compound & case & method & remark & minimum energy thermochemically required for the reaction at 0 K [eV] \\
\hline
AsF$_{4}$⁺ + F + 2e⁻ channel in electron ionization of gaseous AsF$_{5}$ & - & PBE0-D3(BJ)//ωB97X-D3(BJ) & not checked against measurements & 13.64 \\
gas-phase dissociative electron attachment e⁻ + SiF3(NHMe) → SiF3 + NHMe⁻ & - & PBE0-D3(BJ)//ωB97X-D3(BJ) & not checked against measurements & 4.32 \\
gas-phase dissociative electron attachment e⁻ + GeH2(iPr) → GeH(iPr)⁻ + H & - & PBE0-D3(BJ)//ωB97X-D3(BJ) & not checked against measurements & 1.45 \\
CF$_{3}$CH$_{2}$⁻ + F dissociation channel of electron attachment to an isolated CH$_{2}$FCF$_{3}$ molecule & parent molecule: 1,1,1,2-tetrafluoroethane & r2SCAN-D4//ωB97X-D3(BJ) & not checked against measurements & 3.21 \\
dissociative ionization of gaseous Co(CO)$_{2}$ by electron impact to give Co(CO) + CO⁺ + 2 e⁻ & - & PBE0-D3(BJ)//ωB97X-D3(BJ) & not checked against measurements; the double hybrid and the other functionals disagree & 15.80 \\
gas-phase electron-impact dissociative ionization InCl$_{2}$(NH$_{2}$) + e⁻ → Cl⁺ + InCl(NH$_{2}$) + 2e⁻ & - & PBE0-D3(BJ)//ωB97X-D3(BJ) & not checked against measurements & 16.75 \\
gas-phase dissociative ionization e⁻ + PH2(NEtMe) → PH(NEtMe) + H⁺ + 2 e⁻ & - & r2SCAN-D4//ωB97X-D3(BJ) & not checked against measurements & 16.58 \\
HfO⁺ + F + 2e⁻ channel in electron ionization of gaseous HfOF & - & CCSD(T)//ωB97X-D3(BJ) & not checked against measurements & 13.56 \\
the gas-phase dissociative ionization e⁻ + GeH2(CO) → GeH(CO)⁺ + H + 2 e⁻ & - & r2SCAN-D4//ωB97X-D3(BJ) & not checked against measurements & 10.75 \\
dissociative electron attachment to gas-phase SiH$_{2}$ClI yielding H⁻ and SiHClI & - & PBE0-D3(BJ)//ωB97X-D3(BJ) & not checked against measurements & 2.99 \\
gas-phase dissociative electron attachment e⁻ + Rh(Me-amd)(C2H4)2 → Rh(C2H4)2 + Me-amd⁻ & Me-amd: N,N'-dimethylacetamidinato & B2GP-PLYP-D3(BJ)//ωB97X-D3(BJ) & not checked against measurements & 1.82 \\
dissociative ionization of gaseous InCl$_{2}$(NH$_{3}$) by electron impact to give InCl$_{2}$ + NH$_{3}$⁺ + 2 e⁻ & - & PBE0-D3(BJ)//ωB97X-D3(BJ) & not checked against measurements & 10.89 \\
reaction InI$_{3}$(g) + e⁻ → InI$_{2}$⁺(g) + I⁻(g) + e⁻ & - & B2GP-PLYP-D3(BJ)//ωB97X-D3(BJ) & not checked against measurements & 6.99 \\
the gas-phase dissociative electron attachment e⁻ + ZrMeF2 → ZrF2 + CH3⁻ & - & ωB97M-V//ωB97X-D3(BJ) & not checked against measurements; a ground state's spin is unsure & 3.20 \\
the gas-phase dissociative electron attachment e⁻ + WO2(OEt)2 → WO(OEt)2⁻ + O & - & r2SCAN-D4//ωB97X-D3(BJ) & not checked against measurements & 6.82 \\
gas-phase dissociative ionization e⁻ + tBuCHO → (CH3)2CCHO⁺ + CH3 + 2 e⁻ & parent molecule: 2,2-dimethylpropanal & B2GP-PLYP-D3(BJ)//ωB97X-D3(BJ) & this method's mean absolute error is over its lab check's limit & 11.29 \\
the gas-phase dissociative ionization e⁻ + AlH(NEt2) → AlH⁺ + NEt2 + 2 e⁻ & - & ωB97M-V//ωB97X-D3(BJ) & not checked against measurements & 10.44 \\
capture of a free electron by vapor-phase RhCl(OH) with dissociation to RhCl⁻ + OH & - & r2SCAN-D4//ωB97X-D3(BJ) & not checked against measurements & 1.56 \\
gas-phase dissociative electron attachment e⁻ + InH2(iPr) → InH(iPr) + H⁻ & - & CCSD(T)//ωB97X-D3(BJ) & not checked against measurements & 2.25 \\
gas-phase dissociative electron attachment e⁻ + GeMe(OH)2 → Ge(OH)2 + CH3⁻ & - & r2SCAN-D4//ωB97X-D3(BJ) & not checked against measurements & 1.11 \\
the gas-phase dissociative ionization e⁻ + SiMe(NMe2)3 → Si(NMe2)3⁺ + CH3 + 2 e⁻ & - & r2SCAN-D4//ωB97X-D3(BJ) & not checked against measurements & 8.58 \\
the gas-phase dissociative electron attachment e⁻ + CHBr2 → CBr2 + H⁻ & - & r2SCAN-D4//ωB97X-D3(BJ) & not checked against measurements & 3.11 \\
the gas-phase ion-pair formation e⁻ + MgCp(SH) → MgCp⁺ + SH⁻ + e⁻ & - & CCSD(T)//ωB97X-D3(BJ) & not checked against measurements & 7.97 \\
ion-pair production in the gas phase (e + SbCl$_{2}$(SH) → SbCl$_{2}$⁺ + SH⁻ + e) & - & r2SCAN-D4//ωB97X-D3(BJ) & not checked against measurements & 8.67 \\
gas-phase dissociative electron attachment e⁻ + nBuOH → nBu + OH⁻ & parent molecule: 1-butanol & r2SCAN-D4//ωB97X-D3(BJ) & not checked against measurements & 2.07 \\
dissociative electron attachment to gas-phase MoCl$_{3}$I yielding Cl⁻ and MoCl$_{2}$I & - & PBE0-D3(BJ)//ωB97X-D3(BJ) & not checked against measurements & -0.04 \\
gas-phase dissociative ionization e⁻ + GaH2(OMe) → GaH(OMe) + H⁺ + 2 e⁻ & - & CCSD(T)//ωB97X-D3(BJ) & not checked against measurements & 17.00 \\
gas-phase dissociative ionization e⁻ + AlH(NHtBu) → Al(NHtBu)⁺ + H + 2 e⁻ & - & PBE0-D3(BJ)//ωB97X-D3(BJ) & not checked against measurements & 9.46 \\
gas-phase dissociative electron attachment e⁻ + VCp2 → VCp⁻ + Cp & - & PBE0-D3(BJ)//ωB97X-D3(BJ) & not checked against measurements; a ground state's spin is unsure & 4.56 \\
gas-phase electron-impact dissociative ionization ICl$_{3}$ + e⁻ → Cl⁺ + ICl$_{2}$ + 2e⁻ & - & ωB97M-V//ωB97X-D3(BJ) & not checked against measurements & 14.56 \\
SeO$_{2}$⁻ + Br dissociation channel of electron attachment to an isolated SeO$_{2}$Br molecule & - & CCSD(T)//ωB97X-D3(BJ) & not checked against measurements & -1.77 \\
the gas-phase ion-pair formation e⁻ + Zr(GeH3)Cl3 → ZrCl3⁺ + GeH3⁻ + e⁻ & - & r2SCAN-D4//ωB97X-D3(BJ) & not checked against measurements & 8.47 \\